With r²SCAN, we obtain for Cs₂TcF₆ (P-3m1, trigonal) a maximum integrated spin magnetization within an atomic sphere of 1.73 μB.